HfF4(100), ligand transfer F* + B(CH3)3 → CH3* + BF(CH3)2, which hands CH3 to a top Hf atom (originally bonded to 6 F), 1.52 nm² cell by r²SCAN+rVV10 => length of the C–Hf bond formed in the reaction, in the product geometry 2.16 Å